Computed values

## SnPtSe₄ (P3̄m1), neutral platinum self-interstitial (Ptᵢ), supercell size: 24 atoms
PBE+D3(BJ) results
displacement d_max of the most displaced host atom: 0.469 Å

## InGa₂As₃ (Pm), neutral oxygen in an interstitial position (Oᵢ), supercell size: 24 atoms
DFT-r2SCAN results
displacement d_max of the most displaced host atom: 0.430 Å

## Pb4SnSe2Te3 (Cm), neutral He interstitial, 30-atom cell
DFT-r2SCAN results
displacement d_max of the most displaced host atom: 0.116 Å

## MgHgSe2 (P3m1), neutral Mg interstitial, 36-atom cell
DFT (LDA) results
displacement d_max of the most displaced host atom: 3.216 Å

## SnC (P63mc), neutral H interstitial, 32-atom cell
DFT-PBEsol results
displacement d_max of the most displaced host atom: 0.651 Å

## TiWAl₆ (C2/m), neutral carbon in an interstitial position (Cᵢ), supercell size: 24 atoms
DFT-r2SCAN results
displacement d_max of the most displaced host atom: 0.160 Å

## Al₃As₃N₈ (Pm), neutral arsenic self-interstitial (Asᵢ), supercell size: 28 atoms
DFT-PBE results
displacement d_max of the most displaced host atom: 1.361 Å

## Ge₂Si₃C₃Sn₂ (P3m1), neutral carbon on the silicon site (CSi) (site 3 of 3), supercell size: 30 atoms
DFT-r2SCAN results
displacement d_max of the most displaced host atom: 0.298 Å

## fluorite-type cobalt disilicide (Fm3̄m), neutral nitrogen in an interstitial position (Nᵢ), supercell size: 24 atoms
DFT-PBEsol results
displacement d_max of the most displaced host atom: 0.341 Å

## Pb₂SnO₃ (P2₁/m), neutral copper in an interstitial position (Cuᵢ), supercell size: 24 atoms
rev-vdW-DF2 results
displacement d_max of the most displaced host atom: 0.207 Å

## cubic aluminum antimonide, neutral oxygen in an interstitial position (Oᵢ), supercell size: 54 atoms
DFT-PBEsol results
displacement d_max of the most displaced host atom: 0.520 Å

## Ta2NbC3 (P-3m1), neutral N interstitial, 24-atom cell
DFT-r2SCAN results
displacement d_max of the most displaced host atom: 0.198 Å

## GeSi4 (Cm), neutral Si interstitial, 30-atom cell
DFT-PBEsol results
displacement d_max of the most displaced host atom: 0.130 Å

## GeSb₂Te₄ (GST124) (R3m), neutral oxygen in an interstitial position (Oᵢ), supercell size: 28 atoms
rev-vdW-DF2 results
displacement d_max of the most displaced host atom: 0.526 Å

## Pt5TlSi (P4/mmm), neutral Pt interstitial, under +2.25% of biaxial strain in the (001) plane (on the ordered crystal's own axes), 28-atom cell
DFT-PBEsol results
displacement d_max of the most displaced host atom: 0.157 Å

## ordered Sc₀.₈In₀.₂N (R3̄m), neutral oxygen in an interstitial position (Oᵢ), supercell size: 30 atoms
DFT-PBE results
displacement d_max of the most displaced host atom: 0.661 Å

## LiYAgP2 (P2/m), neutral N interstitial, 30-atom cell
DFT-PBEsol results
displacement d_max of the most displaced host atom: 0.521 Å

## ordered HgSe₀.₅Te₀.₅ (R3m), neutral tellurium self-interstitial (Teᵢ), supercell size: 28 atoms
DFT-PBEsol results
displacement d_max of the most displaced host atom: 1.392 Å

## paraelectric cesium dihydrogen phosphate, neutral oxygen self-interstitial (Oᵢ), supercell size: 32 atoms
DFT-r2SCAN results
remark: doubtful: the cell's symmetry or starting geometry may have kept it from a lower structure
displacement d_max of the most displaced host atom: 0.253 Å

## YSc₃InN₅ (R3m), neutral hydrogen in an interstitial position (Hᵢ), supercell size: 30 atoms
DFT-PBEsol results
displacement d_max of the most displaced host atom: 0.145 Å

## ordered Zr₃Co₂Ge₀.₅Si₂.₅ (Cm), neutral oxygen in an interstitial position (Oᵢ), supercell size: 48 atoms
DFT-PBEsol results
displacement d_max of the most displaced host atom: 0.270 Å

## BeSiP₂ (R3m), neutral phosphorus self-interstitial (Pᵢ), supercell size: 52 atoms
DFT-PBEsol results
displacement d_max of the most displaced host atom: 0.187 Å

## ordered Ga₀.₇₅Al₀.₂₅As (R3m), neutral gallium self-interstitial (Gaᵢ), supercell size: 32 atoms
DFT-PBEsol results
displacement d_max of the most displaced host atom: 0.267 Å

## LaYO₃ (lanthanum yttrium oxide) (P3m1), neutral lanthanum self-interstitial (Laᵢ), supercell size: 30 atoms
DFT-PBEsol results
displacement d_max of the most displaced host atom: 0.337 Å

## WMo₂C₃ (P6̄m2), neutral nitrogen in an interstitial position (Nᵢ), supercell size: 24 atoms
DFT-r2SCAN results
displacement d_max of the most displaced host atom: 0.568 Å

## MgCdZn2O4 (Pm), neutral H interstitial, 32-atom cell
DFT-PBEsol results
displacement d_max of the most displaced host atom: 1.059 Å

## HfZr3Si4S4 (I4mm), neutral Si interstitial, 24-atom cell
DFT-r2SCAN results
displacement d_max of the most displaced host atom: 0.237 Å

## α-MnTe (P63/mmc), neutral Te interstitial, 36-atom cell
DFT-PBE results
displacement d_max of the most displaced host atom: 1.016 Å

## SrAl₄ (I4/mmm), neutral nitrogen in an interstitial position (Nᵢ), supercell size: 25 atoms
DFT-r2SCAN results
displacement d_max of the most displaced host atom: 0.321 Å

## ordered W₀.₇₅Mo₀.₂₅O₃ (Pmm2), neutral hydrogen in an interstitial position (Hᵢ), supercell size: 32 atoms
DFT-PBE results
remark: doubtful: the cells may differ in a second way, such as a distortion that only some of them made, so their differences needn't come from the stated change
displacement d_max of the most displaced host atom: 0.130 Å

## Ge₃N₄ (germanium nitride) (I4̄3d), neutral nitrogen self-interstitial (Nᵢ), supercell size: 28 atoms
DFT-PBEsol results
displacement d_max of the most displaced host atom: 0.478 Å

## LuThAl6 (P-6m2), neutral He interstitial, 24-atom cell
DFT-r2SCAN results
displacement d_max of the most displaced host atom: 0.311 Å